tetragonal K2NaCrO4 (I-4, No. 82)
functional: r2SCAN+U shifted to the HSE06 gap
refractive index at 589 nm (across c): 1.76
refractive index at 589 nm (along c): 1.75